DFT results

Formula  Space group  System  Functional  Remark  Result
ordered Mo0.5W0.5S0.5Se1.5  P3m1  V_W^×, 24-atom cell  PBE+D3(BJ)  doubtful: the moment doesn't fit the electron count, so bands are partly filled on this k-mesh  theoretical gap between filled and empty levels 0.000 eV
ordered W0.5Mo0.5InAs(100)  C2/m  14.0 Å film  PBEsol  -  work function 4.15 eV
La2Ni2In(100)  P4/mbm  15.0 Å film  r2SCAN  -  surface energy 1.11 J/m2
ordered In0.2Ga0.4Al0.4Sb  R3m  -  r2SCAN  doubtful: it includes the strain energy of another functional's geometry  formation energy -0.22 eV/atom